DFT results

We ran rev-vdW-DF2//r2SCAN+rVV10 on the reaction Br(g) → Br(surface) on initially clean RuAl(110) after adsorption of 8.0 Br atoms per nm² (1.00 nm² cell) (remark: r2SCAN+rVV10 missed its lab check; r2SCAN+rVV10's magnetism here may be an artefact) and found that its integral reaction energy at this coverage, averaged from zero coverage is -3.21 eV.